Computed values

WSSe (P-6m2), P-6m2 order with 35% unlike pairs | rev-vdW-DF2 (remark: doubtful: it includes the strain energy of another functional's geometry) | energy relative to the P-6m2 order with 30% unlike pairs: -1.844 meV/atom